- MgNb2Ir3 (space group #123), neutral antisite niobium on the magnesium sublattice, supercell size: 24 atoms: r2SCAN meta-GGA avg. 1NN radial relaxation around the defect (+ outward, − inward) -0.032 Å, largest atomic shift in the host crystal 0.072 Å
- NpSi2 (space group #15), neutral missing silicon atom, supercell size: 24 atoms: GGA-PBEsol avg. 1NN radial relaxation around the defect (+ outward, − inward) -0.538 Å, largest atomic shift in the host crystal 0.646 Å
- Pb3CdSn2Te6 (space group #6), neutral missing tin atom (site 2 of 2), supercell size: 24 atoms: GGA-PBEsol avg. 1NN radial relaxation around the defect (+ outward, − inward) 0.083 Å, largest atomic shift in the host crystal 0.200 Å
- ordered Mg0.625Cd0.375S (space group #81), neutral antisite cadmium on the magnesium sublattice (site 4 of 4), supercell size: 32 atoms: HSE06 hybrid DFT avg. 1NN radial relaxation around the defect (+ outward, − inward) 0.085 Å, largest atomic shift in the host crystal 0.086 Å
- Ca4Au5Si3 (space group #8), neutral missing gold atom (site 3 of 5), supercell size: 36 atoms: r2SCAN meta-GGA avg. 1NN radial relaxation around the defect (+ outward, − inward) -0.021 Å, largest atomic shift in the host crystal 0.281 Å
- RbBe4As3 (space group P4/mmm), neutral As vacancy (4-fold site), 32-atom cell: r2SCAN meta-GGA avg. 1NN radial relaxation around the defect (+ outward, − inward) -0.123 Å, largest atomic shift in the host crystal 0.135 Å
- Mo4Co3 (space group #65), neutral antisite molybdenum on the cobalt sublattice, supercell size: 28 atoms: r2SCAN meta-GGA avg. 1NN radial relaxation around the defect (+ outward, − inward) 0.062 Å, largest atomic shift in the host crystal 0.085 Å
- TiPtS4 (space group P-3m1), neutral Pt vacancy, 24-atom cell: rev-vdW-DF2 avg. 1NN radial relaxation around the defect (+ outward, − inward) -0.119 Å, largest atomic shift in the host crystal 0.632 Å
- LaYRu2Zn (space group #44), neutral antisite yttrium on the zinc sublattice, supercell size: 30 atoms: r2SCAN meta-GGA avg. 1NN radial relaxation around the defect (+ outward, − inward) 0.185 Å, largest atomic shift in the host crystal 0.213 Å
- Pb6SSe3Te2 (space group #99), neutral antisite sulfur on the selenium sublattice (site 3 of 3), supercell size: 24 atoms: HSE06 hybrid DFT avg. 1NN radial relaxation around the defect (+ outward, − inward) -0.016 Å, largest atomic shift in the host crystal 0.086 Å
- ordered CaIrGe0.5Si0.5 (space group #99), neutral missing germanium atom, supercell size: 24 atoms: r2SCAN meta-GGA avg. 1NN radial relaxation around the defect (+ outward, − inward) -0.007 Å, largest atomic shift in the host crystal 0.135 Å
- ordered Zr0.25Ti0.75Si0.875Ge0.125 (space group #8), neutral missing silicon atom (site 3 of 5), supercell size: 32 atoms: r2SCAN meta-GGA avg. 1NN radial relaxation around the defect (+ outward, − inward) -0.011 Å, largest atomic shift in the host crystal 0.117 Å
- FePd9Sn2 (space group #123), neutral missing palladium atom (site 3 of 4), supercell size: 24 atoms: GGA-PBEsol avg. 1NN radial relaxation around the defect (+ outward, − inward) -0.029 Å, largest atomic shift in the host crystal 0.055 Å
- Y3MoC3 (space group Cmcm), neutral Mo vacancy, 28-atom cell: r2SCAN meta-GGA avg. 1NN radial relaxation around the defect (+ outward, − inward) 0.271 Å, largest atomic shift in the host crystal 0.303 Å
- ScVCr2O6 (space group #146), neutral antisite chromium on the scandium sublattice, supercell size: 40 atoms: HSE06 hybrid DFT avg. 1NN radial relaxation around the defect (+ outward, − inward) -0.078 Å, largest atomic shift in the host crystal 0.103 Å
- Ca5InGa2 (space group Fmmm), neutral Ca vacancy (14-fold site), 32-atom cell: r2SCAN meta-GGA avg. 1NN radial relaxation around the defect (+ outward, − inward) -0.037 Å, largest atomic shift in the host crystal 0.202 Å